Calculated properties

initial complex of ZrHF₃ with BH₃ on the gas-phase ligand-exchange pathway to ZrH₂F₂ + BH₂F, singlet
functional: PW6B95-D3(BJ)//ωB97X-D3(BJ)
remark: not checked against measurements
enthalpy at 298 K relative to the separated reactants: -210.9 kJ/mol

monoclinic HfO2 (P21/c), Sn on Hf's site next to interstitial Li, charge 0, spin 1/2, about C1 symmetry, nucleus: O with 2 Hf at 2.03 to 2.13 Å, 1 Sn at 2.14 Å and 1 Li at 2.22 Å, 2.14 Å from the atom with the most spin
functional: r2SCAN on HSE06 geometries
remark: this charge is never the stable one
net spin on the atom (in its Voronoi cell): 0.066 electrons

C (Fd-3m), Co on C's site at the 30° Shockley partial, Burgers vector 1/6⟨112⟩, line along ⟨110⟩, glide plane (111), core structure: glide set, with its core atoms paired along the line, one defect per 10.1 Å of line
functional: HSE06 on r2SCAN geometries
remark: not checked against measurements
most stable charge state (at the core, Fermi level at mid-gap): -1 e
most stable charge state (in the bulk, Fermi level at mid-gap): 0.00 e
transition level above the bulk valence band (+1/0, at the core): 0.84 eV
transition level above the bulk valence band (0/-1, at the core): 2.50 eV
transition level above the bulk valence band (-1/-2, at the core): 4.81 eV
transition level above the bulk valence band (+1/0, in the bulk): 1.86 eV

α-quartz GeO₂ (P3₁21, no. 152), Si on the Ge site complexed with F on the O site, charge +1, C1 symmetry, local vibrational mode: the 4th highest of 9, in a phonon gap
functional: DFT (r2SCAN)
remark: its lab check passed, but had no case like this
isotope shift of the harmonic wavenumber (³⁰Si in place of ²⁸Si at the defect's Si): -7.5 cm-1
isotope shift of the harmonic wavenumber (¹⁸O in place of ¹⁶O at an O 1.62 Å from the defect's Si): -12.2 cm-1

O impurity in a Σ3 [11̄0](112) symmetric tilt boundary of FCC Ir, interstitial, 5.52 solute atoms per nm²
functional: PBEsol + SOC + Landauer transport
remark: the same calculation in r2SCAN missed its lab check on pure metals' clean boundaries; may not be converged
specific resistance added to the clean boundary's: 0.079 fΩ m²
specific resistance: 0.681 fΩ m²
mean electron reflection probability: 56.4 %
Landauer conductance per area: 0.8286 ×10¹⁵ S/m²

a-In–Ga–Zn–O with cation ratio In:Ga:Zn = 1:1:2, O atom (bonded to 1 In and 3 Zn; 3.30 Å from the defect) at an O vacancy holding one H (charge -1; as H on metal; the missing O was bonded to 1 In, 1 Ga and 2 Zn; nearest metals In at 1.7 Å, Zn at 2.1 Å, Zn at 2.2 Å, Ga at 2.6 Å and Ga at 3.5 Å)
functional: HSE06 on r2SCAN geometries
remark: such values missed their lab check; a learned potential made the glass; metals trap two of the electrons, and in HSE06 such forms are almost never as stable as charge +1
quadrupole coupling C_Q of ¹⁷O: -3.68 MHz

an O vacancy with added NH near the interface of amorphous Al2O3 on amorphous InGaZnO4, 6.4 Å into the amorphous InGaZnO4 from interface 1
functional: hybrid DFT (HSE06)
remark: one site in one model; the passivant doesn't stay bonded at the defect; the defect moves or rebonds away from this site; includes a wider rearrangement of the stack; an unsure charge correction; its depth differs with its charge; this method missed its lab check
transition level above valence band of amorphous InGaZnO4 (+6/+4): 1.13 eV

Ge(100)-(2×1):H with one H on each dimer atom, etch step (*Ge)2(*GeH)GeCl + Cl(g) → (*Ge)2GeCl2 + *GeH• (Cl• breaking the Ge-Ge dimer bond), 1.28 nm² cell
functional: r2SCAN+rVV10
remark: this method missed its lab check on barriers; a barrierless path may exist; a lower path may exist; its electronic state is in doubt; semilocal DFT tends to lower or remove radicals' barriers; the etchant has already bound at the start; the saddle may be that of another motion
activation barrier (from the start of the path): 0.09 eV
overall barrier (largest rise from any state to a later one): 0.09 eV

bare tetragonal SrTiO3(001), TiO2-ended, ordered monolayer of C6H6O (R-OH → RO* + H*, R = phenyl, H* on a surface anion)
functional: optB88-vdW on rev-vdW-DF2 geometries
remark: this kind of calculation missed its lab check
packing density with the lowest energy per molecule (out of 2.2, 3.3 and 4.95): 2.20 molecules/nm²

cubic AlSb (F4̄3m, no. 216), C_Sb substitutional defect at a 30° Shockley partial with Sb core, Burgers vector 1/6⟨112⟩, line along ⟨110⟩, glide plane (111), core structure: glide set, with its core atoms paired along the line, one defect per 17.5 Å of line
functional: DFT (r2SCAN)
remark: this method missed its lab check in Si; includes the potential of a charged line, which depends on the cell
binding energy to the dislocation (positive if they attract, charge -1): 0.73 eV

aqueous species Hf(C₆H₄O₂)(H₂O)₆²⁺, dodecahedral, singlet, ligand bound by 2 phenolic O; ligand, in any protonation state: catecholate
functional: ωB97M-V/SMD//B3LYP-D4 with no outer waters
lowest Wiberg bond order from Hf to the ligand's phenolic O: 0.66
highest Wiberg bond order from Hf to the ligand's phenolic O: 0.72
lowest Wiberg bond order from Hf to water: 0.33
highest Wiberg bond order from Hf to water: 0.39

amorphous SiO2 with 4.1 OH per nm², reaction O-H* + O-GeMe3* → (O)2GeMe2* + CH4 (later ligand exchange; following O-H* + GeMe4 → O-GeMe3* + CH4; the grafted Ge is bonded to one O of the surface), 1.45 nm² cell
functional: r2SCAN+rVV10
remark: one patch of a glass that a learned potential made; so low a frequency is only rough
lower bound on the transition state's imaginary frequency: 170 cm-1

reaction ScCp2Cl* → ScCpCl* + (Cp)* on Al/Sc-terminated Al3Sc(111) precovered with 6.9 CH3 per nm², 2.03 nm² cell
functional: RPBE//rev-vdW-DF2
remark: the barrier may be far too high, as the path may not begin at the reactant's lowest pose; DFT didn't follow the whole path
energy of the transition state relative to the gas-phase reactant: 3.31 eV

substitutional Ga on the Zr site in amorphous Zr₄₁Si₁₁N₄₈, mean over sites
functional: PBEsol on r2SCAN geometries
remark: not checked against measurements; a learned potential made the glass; some hops differ from the host atom's; sites were chosen for an easy hop of the host's atom
binding energy to a neighbouring Zr vacancy (positive if they attract): -0.15 eV
activation energy of the vacancy hop relative to Zr's own (barrier difference less binding): -0.96 eV

reaction CoCp2* → Co(cyclo[CCHCHCHCH])(Cp)* + H* on Co/Si-terminated CoSi(100) precovered with 6.4 Cl per nm², 1.56 nm² cell
functional: rev-vdW-DF2
remark: this method missed its lab check on clean surfaces' barriers; any barrier to entering the layer is left out
energy of the transition state relative to the gas-phase reactant: -1.47 eV

W substituting for Al at the Σ5 (210)[001] symmetric tilt grain boundary in RuAl with the CsCl structure, one solute atom per 1.19 nm²
functional: DFT-PBEsol
remark: not checked against measurements
Rice-Wang change in the work of separation per solute atom (negative if embrittling) (solute at its most stable site on either fracture surface): 0.09 eV

a-In–Ga–Zn–O with cation ratio In:Ga:Zn = 2:1:3, H atom (of a hydroxyl; nearest O at 0.995 and 1.77 Å; its O has Zn at 2.00 Å (which has 4 O), Zn at 2.04 Å (4 O), In at 2.46 Å (6 O)) at interstitial H (charge +1; as a hydroxyl; nearest metals Zn at 2.5 Å, Zn at 2.5 Å, Zn at 2.6 Å, In at 2.7 Å and In at 3.2 Å)
functional: LAK on r2SCAN geometries
remark: such values missed their lab check, which had only other elements; a learned potential made the glass; includes a lasting rearrangement of the glass
quadrupole coupling C_Q of ²H: 0.206 MHz
field-gradient asymmetry η: 0.01

bare rutile SnO2(110), surface Sn atom (bonded to 5 O, and to O of the adsorbate; 1.5 Å below the adsorbate-free surface's top heavy atom; one of 2 alike) beside reacted acetic acid (split into C2H3O2 (on Sn) and H (on O)), coverage 0.78 per nm²
functional: r2SCAN+rVV10
remark: other products may be lower
shortest bond length Sn-O: 2.05 Å
longest bond length Sn-O: 2.08 Å
bond length Sn-O (to the adsorbate): 2.12 Å

a-In–Ga–Zn–O with cation ratio In:Ga:Zn = 3:2:1, O atom (bonded to 3 In and 1 Ga; 3.30 Å from the defect) at an O vacancy (charge 0; the missing O was bonded to 1 Ga and 3 Zn; nearest metals Zn at 1.6 Å, Ga at 1.7 Å, Zn at 2.3 Å, Zn at 2.5 Å and In at 3.2 Å)
functional: LAK on r2SCAN geometries
remark: such values missed their lab check; a learned potential made the glass
quadrupole coupling C_Q of ¹⁷O: 2.37 MHz

β-Ga₂O₃ (C2/m, no. 12), K on the Ga site, on the Ga site with 6 O neighbours at a mean 2.00 Å, net spin 1 μB at charge +1 and 0 μB at charge 0
functional: HISS
remark: the same atoms are lower as another defect
mass-weighted displacement ΔQ between the charge states (+1/0): 2.64 amu^½ Å
largest displacement of an atom between the charge states (+1/0): 0.20 Å

aqueous Si-F bond hydrolysis in the halogen-etched Si model cluster Si(SiH₃)₃-F, no further explicit waters, etchant at 1 mol/L, direct path with no adduct
functional: ωB97M-V/C-PCM//B3LYP-D4
remark: this method missed its lab check
Gibbs energy of the reactant complex relative to the separated reactants (25 °C): 10.7 kJ/mol
Gibbs energy of the transition state relative to the separated reactants (Si-O forms, Si-F breaks and H transfer, 25 °C): 130.6 kJ/mol
Gibbs energy of the product complex relative to the separated reactants (25 °C): 32.6 kJ/mol

reaction RhF6* → RhF5* + F* on Si-terminated MnP-type RhSi(011) (axes b < a < c) precovered with 3.8 N(CH3)2 per nm², 1.58 nm² cell
functional: optB88-vdW//rev-vdW-DF2
remark: the same calculation in rev-vdW-DF2 missed its lab check on clean surfaces' barriers; the layer rearranges into a higher form than its reference, and a lower one may exist; the clean surface's value is doubtful
energy of the transition state less that on the clean surface, both relative to the gas: -0.64 eV

non-crystalline In-Ga oxide of metal composition In:Ga = 1:1, O atom (neighbours Ga at 1.90 Å (which has 4 O), Ga at 1.93 Å (4 O), Ga at 1.98 Å (5 O); 2.38 Å from the defect) at an O vacancy (charge 0; the missing O was bonded to 3 Ga; nearest metals Ga at 1.5 Å, Ga at 1.6 Å, Ga at 2.4 Å, In at 3.4 Å and Ga at 3.4 Å)
functional: LAK with a full core hole on r2SCAN geometries
remark: such values missed their lab check; a learned potential made the glass
shift of the onset of the O K-edge absorption (relative to the same atom without the defect): -0.33 eV
shift of the centroid of the O K-edge absorption (relative to the same atom without the defect): -0.23 eV

(1̄11)-oriented monoclinic ZrO₂ after surface hydroxylation (4.5 × 10¹⁴ OH/cm² in bridging sites), surface Zr atom (bonded to 6 O, and to O of the adsorbate; 1.5 Å below the adsorbate-free surface's top heavy atom) beside intact adsorbed EtCOOH, coverage 0.75 per nm²
functional: HSE06 ΔSCF on r2SCAN+rVV10 geometries
remark: its lab check passed, but had no case like this; its calibration, in a metal, may not carry over; at best metastable, as a reacted form is lower; a bond of the surface opens; less sure for a transition metal in a compound
core-level Zr 3d5/2 binding energy (from the vacuum level of the adsorbate-free surface, calibrated to one measured line): 186.23 eV